First-principles data

Q: What does PBE give for NaInGeF6 (F-43m)?
A: The computed smallest direct gap is 3.999 eV.